Computed values

- monoclinic hafnia (space group P21/c), point defect C_{i}: r2SCAN with HSE06 band edges (remark: a lower state may be missing; a charge may not be stable) E_ZPL (hole capture, initial charge +1) 3.32 eV, lattice relaxation energy for hole capture by the +1 charge state 1.50 eV, average phonon energy for hole capture in charge state +1 76 meV, lower limit on the Huang–Rhys factor for hole capture by a center of charge +1 19.7, classical barrier ΔEb for non-radiative hole capture in the +1 charge state 0.55 eV, 300 K emission peak width (FWHM) for capture of a VBM hole by the +1 charge state 0.84 eV